HISS + transition-state theory with a kT/h prefactor run on Si2N2O/Si(001) interface, Si dangling bond (backed by three Si, a centre of the Pb family) near the interface, 0.8 Å into the Si from interface 1, total charge 0, reaction: Si-H → H in one of that atom's back bonds (remark: one path at one site in one model; the same calculation in HSE06 missed its lab check) finished: log10 of the zero-point-corrected forward rate per second (at 125 °C) = -10.5, log10 of the zero-point-corrected forward rate per second (at 400 °C) = -0.7
PBE0-D3(BJ) run on gaseous Mo(C6H6)2 finished: dipole moment = 0.00 D, HOMO energy = -4.10 eV, calculated HOMO-LUMO gap = 3.51 eV, zero-point energy = 535.8 kJ/mol, standard entropy at 298 K = 395 J/(mol K)